DFT results

Crystal	Space group	Functional	Result
monoclinic NiMgY3	#11	DFT-r2SCAN	Y 4d projected DOS at the Fermi level (states/eV per Y atom) 0.79; Ni 3d projected DOS at the Fermi level (states/eV per Ni atom) 0.31
orthorhombic AlGa6Mg2	#38	DFT-r2SCAN	Ga 4s projected DOS at the Fermi level (states/eV per Ga atom) 0.094; Ga 4p projected DOS at the Fermi level (states/eV per Ga atom) 0.28; Al 3p projected DOS at the Fermi level (states/eV per Al atom) 0.25
tetragonal CuIrSr2C	#123	DFT-r2SCAN	Sr 4d projected DOS at the Fermi level (states/eV per Sr atom) 0.41; Ir 5d projected DOS at the Fermi level (states/eV per Ir atom) 0.29; Cu 3d projected DOS at the Fermi level (states/eV per Cu atom) 0.032; C 2p projected DOS at the Fermi level (states/eV per C atom) 0.24
Y2MnPt4Al3	P-4m2	DFT-r2SCAN	Y 4d projected DOS at the Fermi level (states/eV per Y atom) 0.87; Mn 3d projected DOS at the Fermi level (states/eV per Mn atom) 0.56; Pt 5d projected DOS at the Fermi level (states/eV per Pt atom) 0.20; Al 3p projected DOS at the Fermi level (states/eV per Al atom) 0.42
tetragonal In5NiTi	#123	DFT-r2SCAN	Ti 3d projected DOS at the Fermi level (states/eV per Ti atom) 0.82; Ni 3d projected DOS at the Fermi level (states/eV per Ni atom) 0.33; In 5s projected DOS at the Fermi level (states/eV per In atom) 0.059; In 5p projected DOS at the Fermi level (states/eV per In atom) 0.15
orthorhombic SnAuSr	#62	DFT-r2SCAN	Sr 4d projected DOS at the Fermi level (states/eV per Sr atom) 0.28; Au 5d projected DOS at the Fermi level (states/eV per Au atom) 0.068; Sn 5s projected DOS at the Fermi level (states/eV per Sn atom) 0.023; Sn 5p projected DOS at the Fermi level (states/eV per Sn atom) 0.40
orthorhombic AlNiSi	#62	DFT-r2SCAN	Ni 3d projected DOS at the Fermi level (states/eV per Ni atom) 0.20; Al 3p projected DOS at the Fermi level (states/eV per Al atom) 0.27; Si 3p projected DOS at the Fermi level (states/eV per Si atom) 0.30
orthorhombic CuPd6Ti5	#71	DFT-r2SCAN	Ti 3d projected DOS at the Fermi level (states/eV per Ti atom) 1.17; Pd 4d projected DOS at the Fermi level (states/eV per Pd atom) 0.27; Cu 3d projected DOS at the Fermi level (states/eV per Cu atom) 0.13